{"compound": "Ti6Al2InN3", "space_group": "C2/m", "method": "GGA-PBEsol", "longitudinal speed of sound in a polycrystal [km/s]": 7.513, "transverse speed of sound in a polycrystal [km/s]": 4.412, "elastic Debye temperature [K]": 614.2}
{"compound": "Be2Zn3CdTe6", "space_group": "P1", "method": "r²SCAN", "longitudinal speed of sound in a polycrystal [km/s]": 3.958, "transverse speed of sound in a polycrystal [km/s]": 2.207, "elastic Debye temperature [K]": 242.7}
{"compound": "Ni2TiHfSi8", "space_group": "P2/m, No. 10", "method": "GGA-PBEsol", "longitudinal speed of sound in a polycrystal [km/s]": 6.799, "transverse speed of sound in a polycrystal [km/s]": 3.806, "elastic Debye temperature [K]": 513.0}
{"compound": "WMo3C4", "space_group": "Cm, No. 8", "method": "HSE", "longitudinal speed of sound in a polycrystal [km/s]": 5.802, "transverse speed of sound in a polycrystal [km/s]": 3.077, "elastic Debye temperature [K]": 460.7}
{"compound": "Nb3MoRu2", "space_group": "Cmmm", "method": "GGA-PBEsol", "longitudinal speed of sound in a polycrystal [km/s]": 6.050, "transverse speed of sound in a polycrystal [km/s]": 3.002, "elastic Debye temperature [K]": 400.5}
{"compound": "AgGeSiAsP2", "space_group": "P1, No. 1", "method": "GGA-PBEsol", "longitudinal speed of sound in a polycrystal [km/s]": 4.987, "transverse speed of sound in a polycrystal [km/s]": 2.463, "elastic Debye temperature [K]": 299.7}
{"compound": "Sr6GeO8", "space_group": "Fm-3m, No. 225", "method": "rigid-ion Morse (force field)", "longitudinal speed of sound in a polycrystal [km/s]": 5.399, "transverse speed of sound in a polycrystal [km/s]": 3.101, "elastic Debye temperature [K]": 399.0}
{"compound": "ZnNiTe", "space_group": "F-43m, No. 216", "method": "PET-OMat-S (machine-learned potential)", "longitudinal speed of sound in a polycrystal [km/s]": 3.949, "transverse speed of sound in a polycrystal [km/s]": 1.707, "elastic Debye temperature [K]": 218.7}
{"compound": "Ga5PAs2Sb2", "space_group": "Imm2, No. 44", "method": "HSE12s", "longitudinal speed of sound in a polycrystal [km/s]": 4.926, "transverse speed of sound in a polycrystal [km/s]": 2.915, "elastic Debye temperature [K]": 330.4}
{"compound": "Al7Zr", "space_group": "Fm-3m, No. 225", "method": "PET-MAD-S 1.6 (machine-learned potential)", "longitudinal speed of sound in a polycrystal [km/s]": 6.524, "transverse speed of sound in a polycrystal [km/s]": 3.711, "elastic Debye temperature [K]": 478.1}
{"compound": "Ir3RuHf2Y2", "space_group": "I4mm, No. 107", "method": "GGA-PBEsol", "longitudinal speed of sound in a polycrystal [km/s]": 4.233, "transverse speed of sound in a polycrystal [km/s]": 2.075, "elastic Debye temperature [K]": 264.0}
{"compound": "half-Heusler BiPtSc", "method": "DFT-LDA", "longitudinal speed of sound in a polycrystal [km/s]": 3.997, "transverse speed of sound in a polycrystal [km/s]": 2.064, "elastic Debye temperature [K]": 246.8}
{"compound": "AlGaIn2Sb4", "space_group": "Amm2, No. 38", "method": "GGA-PBEsol", "longitudinal speed of sound in a polycrystal [km/s]": 3.844, "transverse speed of sound in a polycrystal [km/s]": 2.118, "elastic Debye temperature [K]": 222.1}
{"compound": "Cu4NbLi", "space_group": "F-43m, No. 216", "method": "PET-OMat-S (machine-learned potential)", "longitudinal speed of sound in a polycrystal [km/s]": 4.937, "transverse speed of sound in a polycrystal [km/s]": 2.589, "elastic Debye temperature [K]": 363.0}
{"compound": "GaPdFeMn", "space_group": "F-43m, No. 216", "method": "MACE-MPA-0 (machine-learned potential)", "longitudinal speed of sound in a polycrystal [km/s]": 4.903, "transverse speed of sound in a polycrystal [km/s]": 2.455, "elastic Debye temperature [K]": 343.3}
{"compound": "double perovskite MgBa2TeO6", "method": "PET-OMAD-S (machine-learned potential)", "longitudinal speed of sound in a polycrystal [km/s]": 5.918, "transverse speed of sound in a polycrystal [km/s]": 3.480, "elastic Debye temperature [K]": 480.5}